Simulation summary

Nb3As2P(010) (Imm2, #44), 5.1-Å-thick slab / r²SCAN / mean density of states in a window of roughly ±0.2 eV centred on E_F: 0.795 states/eV per atom
Ta3Ru (Fm-3m), (110) surface, 4.5 Å film / PBEsol (remark: doubtful) / mean density of states in a window of roughly ±0.2 eV centred on E_F: 0.768 states/eV per atom
RbCsTe3(110) (Cmc21, #36), 6.8-Å-thick slab / HSE12 / calculated electronic band gap: 2.21 eV
Al2Co2Ir2MnHf (P-4m2, #115), mercury-for-aluminum substitution (8-fold site), sublattice concentration 1/8 / vdW-DF-C09 (remark: doubtful: it includes the strain energy of another functional's geometry) / energy of substitution: 2.24 eV